Formula  System  Theory  Remark  r(Si–F) for the newly formed bond, product [Å]  r(O–H) for the newly formed bond, product [Å]
a-SiO2 with 4.1 OH/nm²  etch step (*O)2Si(OH)2 + HF(g) + HF(g) → (*O)SiF(OH)2 + *OH + HF(g) (HF breaking the Si-O back bond, with a second HF as the proton's relay), reactant-state bonds at one Si centre: r(Si–O) = 1.60/1.63/1.64/1.64 Å, cell area = 1.45 nm²  r2SCAN+rVV10  one patch of a glass that a learned potential made; one site of one small amorphous model; the surface is metastable, as it has a lower form  1.60  0.96